Computed values

r²SCAN+rVV10 predicts that the reaction SiHCl3(g) → SiHCl2* + Cl* (dissociative adsorption; SiHCl2 goes to the Ge atom and Cl to the B atom) at the two atoms of one dimer (bare Ge and bare B) on H/Ge(001)-(2×1), H-covered everywhere but the reaction site (2.56 nm² supercell) has a d(Si–Ge) at the TS (bond formed) of 2.79 Å, a d(Cl–B) at the TS (bond formed) of 1.97 Å, a R(Si-Cl) in the transition-state geometry, bond broken of 2.28 Å and a minimum possible magnitude of the imaginary frequency at the saddle point of 28 cm-1.